Within r2SCAN+D3(BJ), Sn incorporated on the Ga sublattice (site 5 of 6) in ordered In0.25Ga0.75P0.875As0.125 in R3m, no. 160 (1 out of 18) is found to have a ΔE_sub of 1.86 eV.

Au7Ca in Fm-3m, no. 225 was studied in PBEsol+SOC, where its D(E) averaged from about 0.4 eV below to about 0.4 eV above EF equals 0.349 states/eV per atom.

Within PET-OMAD-S (machine-learned potential), a (010) slab of NbMo2TiC4 in C2/m, no. 12 (4.6 Å thick layer) is found to have a γ_surf of 3.07 J/m^2.

A neutral P-on-Pd antisite (site 2 of 2) in CaPd2P2 in P2/m (30-atom cell, from the pure elements) was studied in optB88-vdW (remark: doubtful: it includes the strain energy of another functional's geometry), where its ΔEf equals 2.12 eV.

C incorporated on the B sublattice in Rh6Fe2B in Fm-3m, no. 225 (1 out of 4) was studied in PET-OMat-S (machine-learned potential), where its ΔE_sub equals 0.60 eV.

Within GGA-PBEsol, a (10-10) slab of In2AuPd in P-3m1, no. 164 (14.5 Å thick layer) is found to have a γ_surf of 0.81 J/m^2.

Within HSE06+D3(BJ), Bi incorporated on the Se sublattice (site 2 of 3) in ordered GaTe0.5Se0.375S0.125 in P1, no. 1 (1 out of 6) is found to have a calculated largest eigenvalue gap in the neighborhood of the Fermi level of 0.656 eV and a calculated occupied-unoccupied gap of 0.000 eV.

Within EAM (force field), NiPtCo3Fe5 in P4mm, no. 99 (remark: doubtful: it relaxed to a cell whose proportions differ from the given one's by over 8%) is found to have a bulk modulus B0 of 191 GPa.

Within optB88-vdW, Al3IrHf3Si2 in P-62m, no. 189 is found to have a D(E) averaged from about 0.2 eV below to about 0.2 eV above EF of 0.622 states/eV per atom.

MgBaS2 in Pnma, no. 62 was studied in EV93, where its calculated minimum vertical band gap equals 2.999 eV.

Within GGA-PBEsol, a (100) slab of Zn2Ni5As in I4/mmm, no. 139 (5.4 Å thick layer) is found to have a calculated Eg of 0.00 eV.

Within GGA-PBEsol, Mo3Nb2Ti in Cmm2, no. 35 is found to have a volume per atom of 16.1 Å³/atom.

A neutral Ga vacancy defect (site 3 of 4) in Al3Ga4P4As3 in Imm2, no. 44 (calculated in a cell of 28 atoms) was studied in GGA-PBEsol, where its calculated largest eigenvalue gap in the neighborhood of the Fermi level equals 0.612 eV and its calculated occupied-unoccupied gap equals 0.000 eV.

Within PET-OMAD-S (machine-learned potential), Ti2NbRh2Cu2Al in Pmm2 (remark: doubtful: it relaxed to a cell whose proportions differ from the given one's by over 8%) is found to have a volume per atom of 14.4 Å³/atom.

Within HSE, a (11-20) slab of Th2N2Se in P-3m1, no. 164 (8.0 Å thick layer) is found to have a calculated minimum vertical band gap of 2.443 eV.

A neutral N vacancy defect (site 1 of 4) in Nb3Ti4N7 in C2/m, no. 12 (calculated in a cell of 42 atoms) was studied in HSE12s, where its D(E) averaged from about 0.4 eV below to about 0.4 eV above EF equals 0.326 states/eV per atom.